DFT results

Within LDA, a substitutional P impurity at the Te site in tetragonal Hg₅S₄Te [I4̄m2] (on 1 of 5 sublattice sites) is found to have a calculated electronic gap between occupied and empty levels of 0.000 eV.
S substituting for N in rock-salt InN [Fm-3m] (1 in 16) was studied in PBEsol, where its calculated electronic gap between occupied and empty levels equals 0.000 eV.
A neutral As vacancy in orthorhombic RuSbAs [Pmn2₁] (-1% biaxial strain in the (010) plane of the ordered structure, 24-atom supercell) was studied in PBE, where its calculated electronic gap between occupied and empty levels equals 0.000 eV.
Within PBEsol, a substitutional O impurity at the N site (site 3 of 3) in monoclinic Ga₂Al₂N₃P [Pm] (on 1 of 12 sublattice sites) is found to have a calculated electronic gap between occupied and empty levels of 0.000 eV.
Within AM05, a neutral In vacancy (next to 4 P) in orthorhombic In₆P₄SbAs [C222] (periodic cell with 24 atoms) is found to have a calculated electronic gap between occupied and empty levels of 0.000 eV.
A substitutional Zr impurity at the Ta site in orthorhombic TaNb₂P₃ [Fdd2] (25% Zr substitution) was studied in PBE, where its calculated electronic gap between occupied and empty levels equals 0.000 eV.
Within PBE+D3(BJ), a substitutional Bi impurity at the S site in trigonal HfSSe [P3m1] (+1.5% (0001) epitaxial strain, dopant fraction 1/9) is found to have a calculated electronic gap between occupied and empty levels of 0.000 eV.
laitakarite (Bi₄Se₃) was studied in HSE03, where its calculated electronic gap between occupied and empty levels equals 0.155 eV.
hexagonal WSi2 [P6222] was studied in mBJ, where its calculated electronic gap between occupied and empty levels equals 0.034 eV.
Within PBE, a substitutional C impurity at the N site (site 3 of 3) in trigonal GaSc₅N₆ [P3̄m1] (4.17% C substitution) is found to have a calculated electronic gap between occupied and empty levels of 0.000 eV.
Within RPBE, a substitutional S impurity at the As site (site 3 of 3) in trigonal Ga₂AsSb [P3m1] (on 1 of 9 sublattice sites) is found to have a calculated electronic gap between occupied and empty levels of 0.000 eV.
Within PBE+D3(BJ), Ge substituting for Al (site 3 of 3) in Ga5Al3Se8 [P3m1] (1 in 9) is found to have a calculated electronic gap between occupied and empty levels of 0.000 eV.
Within PBE, a substitutional Hg impurity at the Bi site (site 2 of 2) in rhombohedral NiBi₂TiS₆ [R3] (on 1 of 8 sublattice sites) (remark: not the ground state) is found to have a calculated electronic gap between occupied and empty levels of 0.000 eV.
A neutral single vacancy in trigonal germanium (Ge) [P3̄m1] ((0001)-oriented, in-plane biaxial strain of +1.5%, supercell size 36 atoms) was studied in PBE, where its calculated electronic gap between occupied and empty levels equals 0.000 eV.
Within PBEsol, a neutral Na vacancy (next to 4 Bi and 4 Na) in cubic sodium bismuthide (Na₃Bi) [Fm3̄m] (periodic cell with 32 atoms) is found to have a calculated electronic gap between occupied and empty levels of 0.000 eV.
A substitutional Al impurity at the Mn site in a sheet of MnBi₂Te₄ (on 1 of 4 sublattice sites) was studied in LDA (remark: doubtful: the moment doesn't fit the electron count, so bands are partly filled on this k-mesh), where its calculated electronic gap between occupied and empty levels equals 0.000 eV.
Within PBE, luzonite-type InGa₃As₄ is found to have a calculated electronic gap between occupied and empty levels of 0.000 eV.
Within PBEsol, a neutral S vacancy in a sheet of WHfSTe₃ (periodic cell with 36 atoms) is found to have a calculated electronic gap between occupied and empty levels of 0.000 eV.
Within r2SCANh, a neutral In vacancy (next to 4 P) in In3Al2P4Sb [P1] (30-atom cell) (remark: doubtful: the step to a band edge, which was taken from another method's bands, may not hold here) is found to have a calculated electronic gap between occupied and empty levels of 0.000 eV.
Within LDA, a substitutional Mg impurity at the Y site in orthorhombic YScIn₂N₄ [Pmmm] (on 1 of 4 sublattice sites) is found to have a calculated electronic gap between occupied and empty levels of 0.000 eV.
Within PBE, Pb3CdS4 [Pmmm] is found to have a calculated electronic gap between occupied and empty levels of 0.162 eV.
Within PBE, a substitutional P impurity at the Si site (site 7 of 10) in triclinic GeCSi₁₀ [P1] (on 1 of 30 sublattice sites) is found to have a calculated electronic gap between occupied and empty levels of 0.000 eV.
Within HSE06, a substitutional Cu impurity at the Cd site in tetragonal Mg₄CdO₅ [I4/m] (on 1 of 4 sublattice sites) is found to have a calculated electronic gap between occupied and empty levels of 3.006 eV, a cell spin magnetic moment of 1 Bohr magnetons and a highest spin moment of any atom of 0.739 Bohr magnetons.
Within PBEsol, triclinic PbSnS₂ [P1̄] (remark: doubtful: the k-points may have missed a band edge, or a crossing of bands) is found to have a calculated electronic gap between occupied and empty levels of 0.043 eV.
Within HSE06, Mn substituting for Zn (site 3 of 3) in MgZnO2 [P3m1] (11.1% Mn) is found to have a calculated electronic gap between occupied and empty levels of 2.204 eV, a cell spin magnetic moment of 5 Bohr magnetons and a highest spin moment of any atom of 4.023 Bohr magnetons.
Within PBEsol, In2PN [P-4m2] is found to have a calculated electronic gap between occupied and empty levels of 0.000 eV.
Within r2SCAN, a neutral Ge self-interstitial in monoclinic Ge₄N₄OS [Cm] (periodic cell with 30 atoms) is found to have a calculated electronic gap between occupied and empty levels of 1.433 eV.
A neutral single vacancy (site 1 of 3) in open-framework silicon (Si24) [Cmcm] (periodic cell with 36 atoms) was studied in HSE06 (remark: doubtful: the moment doesn't fit the electron count, so bands are partly filled on this k-mesh), where its calculated electronic gap between occupied and empty levels equals 0.000 eV, its cell spin magnetic moment equals 1.499 Bohr magnetons and its highest spin moment of any atom equals 0.221 Bohr magnetons.
Within PBE0@PBE, a substitutional Sb impurity at the Se site in a sheet of Al₂TeSe (on 1 of 9 sublattice sites) is found to have a calculated electronic gap between occupied and empty levels of 1.488 eV, a cell spin magnetic moment of 1 Bohr magnetons and a highest spin moment of any atom of 0.198 Bohr magnetons.
A substitutional Zr impurity at the Nb site (site 4 of 4) in orthorhombic Ta₂Nb₄AsP₅ [Imm2] (12.5% Zr substitution) was studied in r2SCAN, where its calculated electronic gap between occupied and empty levels equals 0.000 eV.
Within PBE+D3, a neutral As vacancy (site 4 of 5) in In4AlAs5 [Cm] (30-atom cell) (remark: doubtful: the moment doesn't fit the electron count, so bands are partly filled on this k-mesh) is found to have a calculated electronic gap between occupied and empty levels of 0.000 eV.
Within HSE06, a substitutional Nb impurity at the Mo site in a sheet of molybdenum diselenide (MoSe₂) (14.3% Nb substitution) is found to have a calculated electronic gap between occupied and empty levels of 0.159 eV, a cell spin magnetic moment of 1 Bohr magnetons and a highest spin moment of any atom of 0.152 Bohr magnetons.